Computed values

| Compound | Space group | Case | Theory | Remark | Result |
|---|---|---|---|---|---|
| BaCuGe3 | #107 | - | PBEsol | - | bulk modulus B0 70 GPa |
| LiMn2GaO4 | I-42m | - | MACE-MPA-0 (machine-learned potential) | not the ground state | Hill-averaged shear modulus GH 36.23 GPa; polycrystalline Young's modulus (Hill) 96.35 GPa; elastic modulus C11 119.6 GPa; elastic modulus C12 73.54 GPa; elastic modulus C13 85.41 GPa; elastic modulus C33 123.3 GPa |
| LaAuSn | #194 | - | LDA | - | atomic volume 25 Å³ per atom |
| ScInN2 | #8 | - | HISS | - | theoretical Eg 3.2 eV |
| Lu2TeH4 | #166 | - | ωB97X | - | theoretical Eg 6.0 eV |
| Rh2CoAl3 | #123 | - | HISS | without LO-TO splitting | top zone-centre optical mode 406 cm⁻¹ |
| Mo2IrZn | #123 | - | HSE06 | - | E_f 0.1 eV/atom |
| Mg3N2 | #194 | -2.25% equibiaxial strain in (0001) | HSE06 | - | atomic volume 12 Å³ per atom |
| Pb2ZnO2Br2 | C2/m | - | rVV10 | - | CBM effective mass 0.44 m₀ |
| ScZr3 | #25 | - | rMS-RPBEl | - | E_f 0.0 eV/atom |
| B19 VPt | Pmma | +3% uniaxial strain along [001] | HSE06 | without LO-TO splitting | top zone-centre optical mode 234 cm⁻¹ |
| VSe2 | #160 | pressurized to 3 GPa | MGGAC | - | largest local spin magnetic moment μ_spin 1.131 μB |